Simulation summary

rMS-RPBEl predicts that the (001) surface plane of tetragonal rhodium tungsten oxide Rh₂WO₆ (#136) (9.0 Å thick) has an electron affinity of 3.85 eV. PBEsol+DMFT gives trigonal strontium ruthenium nickel oxide SrRuNiO₆ (#149) a largest lasting moment of a d shell in the paramagnet of 1.388 μB and a largest instantaneous moment of a d shell of 2.069 μB. r2SCAN+SOC predicts that the (010) surface plane of monoclinic lanthanum silver fluoride La₂AgF₈ (#12) (5.6 Å thick) has a work function of 5.86 eV. HISS predicts that the Nb(Ta) defect in hexagonal tantalum tungsten vanadium sulfide Ta₂WVS₈ (#187) (1-in-6 replacement) (remark: doubtful) has a net spin moment of the cell of 8.973 μB. DFT (PBEsol) predicts that the (110) surface of Mg3Zn3Ga2 (Cmcm) (7.7 Å film) (remark: doubtful: the cell, or its vacuum, may be too small for this result) has a surface energy of 0.80 J/m2. HSE06 hybrid DFT gives a neutral C interstitial in TiPdNi4 (F-43m) (24-atom cell) a density of states within about 0.4 eV of the Fermi level of 0.523 states/eV per atom. HSE06 hybrid DFT predicts that a film, in (101) orientation, of iron cobalt silicide Fe₄CoSi (film thickness ~11 Å, plane indexed on the ordered lattice) has a density of states within about 0.2 eV of the Fermi level of 0.232 states/eV per atom, a spin polarisation near the Fermi level of -17.80 % and a largest spin moment on one atom of 3.229 μB. DFT-LDA predicts that tetragonal intermetallic Ti₂Ag₃ (#129) has a net moment of 0.09 μB/atom.